DFT results

Crystal, Symmetry, System, Theory, Remark, "Ordinary Hall effect (OHE) coefficient at 295 K (weak field, negative for electrons) [×10⁻¹⁰ m³/C]"
PdP3, Im-3, r2SCAN structure, r²SCAN + Boltzmann transport with a constant mean free path, this method missed its lab check, 4.30